DFT results

| Formula | Space group | System | Theory | Result |
|---|---|---|---|---|
| TiNbC | P3m1 | Zr substituting for Nb, 1 in 9 | DFT-PBE | energy of substitution 0.1 eV |
| InGa2AlSb4 | Pmm2 | neutral Ga_Sb center (next to 2 Al and 2 Ga), 32-atom supercell at -1.6% (001) epitaxial strain, {001} in tetragonal indexing | DFT-PBEsol | mean radial shift ⟨Δr⟩ of the defect's first neighbours (negative if inward) -0.166 Å; largest displacement of a host atom 0.192 Å |